Computed values

Within r2SCAN molecular dynamics, the recoil ejection of O from the surface of initially bare Ru(0001), then modified (added O: 1.3 per nm²) (kick along the outward normal to the O atom, which has 3 O-Ru bonds to the surface and is outermost, 0.76 nm² cell at 0 K, one trajectory after a recoil of 6.549 eV) is found to have a normal component of the O kinetic energy after 6.28 fs of 5.14 eV, a normal component of the O kinetic energy after 14.01 fs of 2.73 eV, a normal component of the O kinetic energy after 25.23 fs of 1.20 eV, a normal component of the O kinetic energy after 38.55 fs of 0.69 eV and a normal component of the O kinetic energy after 59.55 fs of 0.38 eV.
The recoil ejection of O from the surface of rearranged form of bare monoclinic ZrO2(001) (kick along the outward normal to the O atom, which has 3 O-Zr bonds to the surface and lies 1.62 Å below the highest atom, 1.07 nm² cell at 0 K, one trajectory after a recoil of 12.44 eV) was studied in r2SCAN molecular dynamics, where its normal component of the O kinetic energy after 4.45 fs equals 11.70 eV, its normal component of the O kinetic energy after 9.11 fs equals 10.26 eV, its normal component of the O kinetic energy after 13.29 fs equals 8.50 eV, its normal component of the O kinetic energy after 19.02 fs equals 5.86 eV, its normal component of the O kinetic energy after 25.66 fs equals 4.65 eV and its normal component of the O kinetic energy after 31.9 fs equals 3.53 eV.
Within r2SCAN molecular dynamics, the recoil ejection of O from the surface of bare wurtzite ZnO(10-10) (kick 25° from the outward normal at a random open azimuth to the O atom, which has 3 O-Zn bonds to the surface and is outermost, 1.34 nm² cell at 0 K, one trajectory after a recoil of 7.89 eV) is found to have a normal component of the O kinetic energy after 6.59 fs of 5.67 eV, a normal component of the O kinetic energy after 12.87 fs of 4.00 eV, a normal component of the O kinetic energy after 20.38 fs of 2.32 eV, a normal component of the O kinetic energy after 32.36 fs of 1.34 eV, a normal component of the O kinetic energy after 46.27 fs of 0.74 eV and a normal component of the O kinetic energy after 64.04 fs of 0.45 eV.
The recoil ejection of O from the surface of aminated monoclinic HfO2(001) with 3.8 bridging NH2 per 100 Å² and 3.8 bridging OH per 100 Å² (single trajectory, O bonded to 3 Hf atoms of the slab and 2.63 Å lower than the highest atom, given 12.42 eV of kinetic energy along the outward normal, 1.06 nm² supercell, T = 0 K) was studied in r2SCAN molecular dynamics, where its normal component of the O kinetic energy after 4.45 fs equals 11.63 eV, its normal component of the O kinetic energy after 9.15 fs equals 9.94 eV, its normal component of the O kinetic energy after 13.42 fs equals 8.02 eV, its normal component of the O kinetic energy after 19.33 fs equals 5.58 eV, its normal component of the O kinetic energy after 26.44 fs equals 4.02 eV and its normal component of the O kinetic energy after 33.15 fs equals 3.26 eV.
Within r2SCAN molecular dynamics, the recoil ejection of O from the surface of p(2×2)-reconstructed Ge(100) slab (initially adsorbate-free, tilted dimers) with O added at a surface density of 3.1 nm⁻² (single trajectory, O bonded to 2 Ge atoms of the slab and 0.13 Å lower than the highest atom, given 7.963 eV of kinetic energy along the outward normal, 1.28 nm² supercell, T = 0 K) is found to have a normal component of the O kinetic energy after 5.55 fs of 7.46 eV, a normal component of the O kinetic energy after 11.51 fs of 5.73 eV, a normal component of the O kinetic energy after 17.35 fs of 3.79 eV, a normal component of the O kinetic energy after 26.32 fs of 2.19 eV, a normal component of the O kinetic energy after 37.54 fs of 1.47 eV and a normal component of the O kinetic energy after 50.85 fs of 0.95 eV.